We ran G0W0@ωB97X-D3(BJ)//ωB97X-D3(BJ) on gaseous TaF5(AsH3) (name: (arsine)pentafluorotantalum) (remark: not checked against measurements) and found that its binding energy of occupied level 1 counted down from the HOMO, degenerate levels counted once is 11.9 eV, its binding energy of occupied level 2 counted down from the HOMO, degenerate levels counted once is 14.2 eV, its binding energy of occupied level 3 counted down from the HOMO, degenerate levels counted once is 14.6 eV, its binding energy of occupied level 4 counted down from the HOMO, degenerate levels counted once is 14.8 eV, its binding energy of occupied level 5 counted down from the HOMO, degenerate levels counted once is 15.1 eV and its binding energy of occupied level 6 counted down from the HOMO, degenerate levels counted once is 15.5 eV.
When gaseous SrI (name: strontium monoiodide) is calculated with G0W0@ωB97X-D3(BJ)//ωB97X-D3(BJ) (remark: not checked against measurements), the binding energy of occupied level 1 counted down from the HOMO, degenerate levels counted once is 5.8 eV, the binding energy of occupied level 2 counted down from the HOMO, degenerate levels counted once is 9.0 eV, the binding energy of occupied level 3 counted down from the HOMO, degenerate levels counted once is 9.6 eV and the binding energy of occupied level 4 counted down from the HOMO, degenerate levels counted once is 19.5 eV.
When gaseous RhCp(CO)2 (name: dicarbonyl(cyclopentadienyl)rhodium) is calculated with G0W0@ωB97X-D3(BJ)//ωB97X-D3(BJ) (remark: not checked against measurements), the binding energy of occupied level 1 counted down from the HOMO, degenerate levels counted once is 7.6 eV, the binding energy of occupied level 2 counted down from the HOMO, degenerate levels counted once is 8.5 eV, the binding energy of occupied level 3 counted down from the HOMO, degenerate levels counted once is 9.6 eV, the binding energy of occupied level 4 counted down from the HOMO, degenerate levels counted once is 9.7 eV, the binding energy of occupied level 5 counted down from the HOMO, degenerate levels counted once is 10.2 eV and the binding energy of occupied level 6 counted down from the HOMO, degenerate levels counted once is 10.6 eV.
We ran G0W0@ωB97X-D3(BJ)//ωB97X-D3(BJ) on gaseous MoBr2(CO)3 (name: dibromotricarbonylmolybdenum) (remark: not checked against measurements; a ground state's spin is unsure) and found that its binding energy of occupied level 1 counted down from the HOMO, degenerate levels counted once is 8.6 eV, its binding energy of occupied level 2 counted down from the HOMO, degenerate levels counted once is 9.0 eV, its binding energy of occupied level 3 counted down from the HOMO, degenerate levels counted once is 10.5 eV, its binding energy of occupied level 4 counted down from the HOMO, degenerate levels counted once is 11.1 eV, its binding energy of occupied level 5 counted down from the HOMO, degenerate levels counted once is 11.2 eV and its binding energy of occupied level 6 counted down from the HOMO, degenerate levels counted once is 11.3 eV.
When gaseous MgH2 (name: magnesium dihydride) is calculated with G0W0@ωB97X-D3(BJ)//ωB97X-D3(BJ), the binding energy of occupied level 1 counted down from the HOMO, degenerate levels counted once is 9.9 eV.
We ran G0W0@ωB97X-D3(BJ)//ωB97X-D3(BJ) on gaseous TiCpCl3 (name: trichloro(cyclopentadienyl)titanium) (remark: not checked against measurements) and found that its binding energy of occupied level 1 counted down from the HOMO, degenerate levels counted once is 9.9 eV, its binding energy of occupied level 2 counted down from the HOMO, degenerate levels counted once is 10.9 eV, its binding energy of occupied level 3 counted down from the HOMO, degenerate levels counted once is 11.6 eV, its binding energy of occupied level 4 counted down from the HOMO, degenerate levels counted once is 12.0 eV, its binding energy of occupied level 5 counted down from the HOMO, degenerate levels counted once is 12.5 eV and its binding energy of occupied level 6 counted down from the HOMO, degenerate levels counted once is 12.5 eV.
When gaseous IrF2(OH) (name: difluoro(hydroxo)iridium) is calculated with G0W0@ωB97X-D3(BJ)//ωB97X-D3(BJ) (remark: not checked against measurements), the binding energy of occupied level 1 counted down from the HOMO, degenerate levels counted once is 10.2 eV, the binding energy of occupied level 2 counted down from the HOMO, degenerate levels counted once is 10.4 eV, the binding energy of occupied level 3 counted down from the HOMO, degenerate levels counted once is 10.5 eV, the binding energy of occupied level 4 counted down from the HOMO, degenerate levels counted once is 10.9 eV, the binding energy of occupied level 5 counted down from the HOMO, degenerate levels counted once is 11.1 eV and the binding energy of occupied level 6 counted down from the HOMO, degenerate levels counted once is 11.3 eV.
We ran G0W0@ωB97X-D3(BJ)//ωB97X-D3(BJ) on gaseous Sn(O)Me (name: methyloxotin) (remark: not checked against measurements) and found that its binding energy of occupied level 1 counted down from the HOMO, degenerate levels counted once is 9.1 eV, its binding energy of occupied level 2 counted down from the HOMO, degenerate levels counted once is 10.5 eV, its binding energy of occupied level 3 counted down from the HOMO, degenerate levels counted once is 10.8 eV, its binding energy of occupied level 4 counted down from the HOMO, degenerate levels counted once is 11.3 eV, its binding energy of occupied level 5 counted down from the HOMO, degenerate levels counted once is 11.4 eV and its binding energy of occupied level 6 counted down from the HOMO, degenerate levels counted once is 12.8 eV.